We ran HISS on an O vacancy with added Cl near the interface of SiO2 on the polar faces of GaN (0.7 Å into the amorphous SiO2 from interface 1, the Ga face, (0001), of GaN against SiO2) (remark: one site in one model; includes a wider rearrangement of the stack; not checked against measurements) and found that its binding energy with respect to atomic Cl (positive = exothermic binding), q = -1 → -1 is 3.93 eV and its Cl binding energy Eb (free-atom reference, positive if bound, EF at the GaN CBM) is 3.93 eV.

We ran r²SCAN on a Si dangling bond (backed by two Si and one O) with added Cl near the interface of SiO2 on Si0.75Ge0.25(001) strained to Si (z = 0.8 Å into Si0.75Ge0.25, with z = 0 at interface 2) (remark: one site in one model; the site was built around H, so may be tight; a lower structure may be missing; not checked against measurements) and found that its binding energy with respect to atomic Cl (positive = exothermic binding), q = 0 → 0 is 2.88 eV, its binding energy relative to an isolated Cl atom (positive if bound) with the Fermi level at the valence band maximum of Si0.75Ge0.25 is 2.81 eV, its BE w.r.t. free Cl atom (positive = bound, midgap EF in Si0.75Ge0.25) is 2.88 eV and its Cl binding energy Eb (free-atom reference, positive if bound, EF at the Si0.75Ge0.25 CBM) is 2.88 eV.